Calculated properties

crystal  symmetry  system  theory  remark  result
OsO4  C2/c  -  r2SCAN meta-GGA  -  computed direct gap Eg^dir 3.76 eV
PbFeO4B  Pnma, No. 62  -  BLYP  -  bulk modulus K 41 GPa
Dy2Ba3P4S16  Pbcn, No. 60  -  rVV10  4f levels left out  computed bandgap 2.18 eV
ZrSiS  P4/nmm, No. 129  -  rev-vdW-DF2  the same as without the splitting, since it is a metal in rev-vdW-DF2  frequency of the highest optical mode at Γ with LO–TO splitting 342 1/cm
chalcopyrite FeCuS2  -  -  r2SCAN0  in its own antiferromagnetic order  net spin moment 0.00 Bohr magnetons per atom
Ba3P3O10Cl  Pca21, No. 29  -  r2SCAN+rVV10  -  ΔEf -3.00 eV/atom
Ag2KSbS3  P-1, No. 2  on the r2SCAN structure  DD-r2SCANH with spin-orbit coupling  -  computed bandgap 2.96 eV
CuB2O4  I-42d  -  r2SCAN+D4  -  ΔEf -2.11 eV/atom